{"compound": "Rb2MgMnF6", "space_group": "Fm-3m", "method": "HSE06", "calculated widest gap near the Fermi level [eV]": 5.882, "calculated gap between filled and empty levels [eV]": 5.882, "largest spin moment on one atom [μB]": 4.489}